Calculated properties

Ca2Sc3Sb4 (space group P21/c) by r²SCAN+rVV10 → second-order elastic constant C11 106 GPa, second-order elastic constant C12 38.4 GPa, second-order elastic constant C13 38.2 GPa, second-order elastic constant C22 111 GPa, second-order elastic constant C23 31.0 GPa, second-order elastic constant C33 123 GPa
KTlCoI4 (space group P21/m) by r²SCAN+U+rVV10 → formation enthalpy -0.81 eV per atom